TaSe₂H (space group R3m) | r²SCAN+rVV10 | volume 17.1 Å³ per atom
YNiHgSn₂ (space group I-4m2) | r2SCAN meta-GGA (remark: without LO-TO splitting) | ω_max(Γ) 207 cm-1
CaMgZn2Al (space group I-4m2), -0.75% biaxial strain in the (001) plane | DFT (PBEsol) | density of states N(E) averaged over approximately EF ± 0.2 eV 0.499 states/eV per atom | elastic strain energy 0.804 meV atom⁻¹ | mean in-plane stress (negative in compression) -0.629 GPa
RhSn2 (space group Fm-3m) | DFT (PBEsol) | bulk modulus B0 115 GPa
CdInAsS (space group R3m), +1.5% uniaxial strain along [0001] | DFT (PBEsol) | volume 26.7 Å³ per atom
Ga₅PN₂Sb₂ (space group R3m) | r2SCAN meta-GGA | formation energy from the elements 0.03 eV/atom
ordered Cs₀.₅Rb₀.₅H (space group R3m) | MACE-MPA-0 (machine-learned potential) | C44 8.60 GPa | polycrystalline Poisson's ratio ν (Hill average) 0.264 | isotropic aggregate VP 2.873 km/s | polycrystalline shear wave velocity 1.628 km/s | elastic-constant Debye temperature TD 175.4 K
BaZn (space group R-3m) | MS2 | volume 39.0 Å³ per atom
In₇Pb₂ (space group P-31m) | PET-OMAD-S (machine-learned potential) | volume 26.7 Å³ per atom
VSe (vanadium(II) selenide) (space group P6₃/mmc), -2% [0001] uniaxial strain | r2SCAN meta-GGA (remark: not the ground state) | ⟨ε⊥⟩ 0.514 %
VCdBr₄ (space group C2/m) | HSE06+D3(BJ) | lowest optical phonon frequency at Γ (imaginary shown as negative) 61.53 cm-1
EuNiZnAl₂ (space group I4mm) | r2SCAN meta-GGA | lowest optical phonon frequency at Γ (imaginary shown as negative) 109.9 cm-1
ordered ZnSe₀.₁₂₅Te₀.₈₇₅ (space group P-4m2) | PET-OMat-S (machine-learned potential) | formation energy from the elements -0.50 eV/atom
ordered MgSn₀.₇₅Ge₀.₂₅P₂ (space group P1) | r2SCAN meta-GGA (remark: doubtful: two programs disagree under PBEsol) | formation energy from the elements -0.41 eV/atom
Sc₂HfO₅ (space group C2/c) | DFT (PBEsol) | bulk modulus B0 181 GPa
Ca₂AuCu (space group P4/mmm) | MACE-MPA-0 (machine-learned potential) | bulk modulus B0 42 GPa
KMgAsCl₆ (space group P312) | DFT (PBEsol) | static εr 9.9
dehydroxylated pyrophyllite (Al₂Si₄O₁₁) | r²SCAN+D3(BJ) | lowest optical phonon frequency at Γ (imaginary shown as negative) 80.76 cm-1
ordered TlAuSe₀.₅Te₀.₂₅S₀.₂₅ (space group Imm2) | HISS | computed smallest valence-to-conduction band gap at the same k-point 1.154 eV | reciprocal of the direction-averaged inverse hole effective mass 0.471 m₀
Ti₂N₂S (space group I4/mmm) | r2SCAN meta-GGA (remark: without LO-TO splitting) | ω_max(Γ) 655 cm-1
MgSnN₂ (magnesium tin nitride) (space group R3m) | DFT (PBEsol) (remark: doubtful) | c-axis lattice thermal conductivity at room temperature 34.01 W m⁻¹ K⁻¹
Ca₃Ag₂Zn₂P₄ (space group P-3m1) | DFT (PBEsol) | density of states N(E) averaged over approximately EF ± 0.4 eV 0.101 states/eV per atom | GH 38.86 GPa | Hill Young's modulus EH 98.62 GPa | C11 147.9 GPa | C12 68.39 GPa | C13 34.28 GPa
Na₂ZrCl₆ (sodium hexachlorozirconate(IV)) (space group I4/m) | r²SCAN+D3(BJ)-ATM | highest zone-center phonon frequency of the computed cell 339.5 cm-1
CaBi₂O₄ (space group C2/m) | r2SCAN meta-GGA | volume 17.3 Å³ per atom